Simulation summary

[PBEsol] TlAsSe3 (P21): lattice parameter a = 4.873 Å, lattice constant b = 7.897 Å, unit-cell edge length c = 7.345 Å, crystal density = 6.178 g/cm3, average nearest-neighbor distance = 2.520 Å, lattice angle β of the conventional cell = 100.9 deg